Computed values

When Bi2SbTe [R-3m] is calculated with r²SCAN+rVV10, the D(E_F) with spin-orbit interaction is 0.60 per eV per atom.
When Fe2AuO [No. 46] is calculated with r²SCAN, the D(E_F) with spin-orbit interaction is 0.33 per eV per atom.
We ran r²SCAN on K2LuIrO6 [No. 225] and found that its D(E_F) with spin-orbit interaction is 0.44 per eV per atom and its cohesive energy E_c including the spin-orbit interaction is 4.83 eV per atom.
When HgZnSn2Sb4 [I-4] is calculated with r²SCAN+rVV10, the D(E_F) with spin-orbit interaction is 0.00 per eV per atom.
When BaPt6B2 [P6/mmm] is calculated with r²SCAN, the D(E_F) with spin-orbit interaction is 0.28 per eV per atom.
When YHfPt [No. 129] is calculated with r²SCAN, the D(E_F) with spin-orbit interaction is 1.01 per eV per atom and the cohesive energy E_c including the spin-orbit interaction is 6.03 eV per atom.
When Ca2AuZn4Ge3 [P-4m2] is calculated with r²SCAN, the D(E_F) with spin-orbit interaction is 0.24 per eV per atom.
When Cu2MnSn3S8 [R-3m] is calculated with r²SCAN, the D(E_F) with spin-orbit interaction is 0.008 per eV per atom.
We ran r²SCAN on TiFeIrGe [No. 216] and found that its D(E_F) with spin-orbit interaction is 0.31 per eV per atom.
We ran r²SCAN on V2CoPt [No. 123] and found that its D(E_F) with spin-orbit interaction is 0.81 per eV per atom and its cohesive energy E_c including the spin-orbit interaction is 5.12 eV per atom.
We ran r²SCAN+rVV10 on Ag2CuSiTe4 [No. 82] and found that its D(E_F) with spin-orbit interaction is 0.67 per eV per atom.
We ran r²SCAN on Sc8CTe4S3 [No. 166] and found that its D(E_F) with spin-orbit interaction is 0.37 per eV per atom.
When Y2HfTaN4 [No. 10] is calculated with r²SCAN, the D(E_F) with spin-orbit interaction is 0.28 per eV per atom and the cohesive energy E_c including the spin-orbit interaction is 6.86 eV per atom.
We ran r²SCAN on Ba5In5Sn [No. 187] and found that its D(E_F) with spin-orbit interaction is 0.34 per eV per atom.
When SrMg3Sn2 [C2/m] is calculated with r²SCAN, the D(E_F) with spin-orbit interaction is 0.26 per eV per atom.
When V3AuN [No. 65] is calculated with r²SCAN, the D(E_F) with spin-orbit interaction is 0.72 per eV per atom.